Computed values

According to PET-OMat-S (machine-learned potential), Al4Co2Pt (R3m) (ordered, space group R3m, 50% unlike pairs) has a ΔE relative to the R-3m ordered structure (100% unlike pairs) of -59.10 meV/atom.
According to r2SCAN+SOC, ordered Mg0.5Zn0.5ZrPt2 (R3m) (ordered, space group R3m, 50% unlike pairs) (remark: doubtful: it includes the strain energy of another functional's geometry) has a ΔE relative to the R-3m ordered structure (100% unlike pairs) of 65.34 meV/atom.